Calculated properties

Compound, System, Theory, Remark, "ΔEB(O 1s, initial state) with respect to the pristine-film O average [eV]", Initial-state ΔBE(O 1s) vs. the same atom without the defect [eV]
amorphous In-Ga-Zn oxide (In:Ga:Zn = 1:1:4), "O atom (bonded to 1 In, 2 Ga and 1 Zn; 3.44 Å from the defect) at interstitial H (charge +1; as a hydroxyl; nearest metals Zn at 2.4 Å, Ga at 2.4 Å, Zn at 2.6 Å, In at 2.7 Å and Ga at 2.8 Å)", r²SCAN, "not checked against measurements; a learned potential made the glass; includes a lasting rearrangement of the glass; without the cell's charged background, about 0.2 eV higher per unit of positive charge; with the core hole its sign may differ", -0.09, 0.04